Calculated properties

We ran LDA on ordered Ge1.5Si1.5N4 (C2, monoclinic) and found that its d_min(N–first shell) is 1.721 Å and its longest center-to-vertex distance in the N coordination polyhedron is 1.851 Å.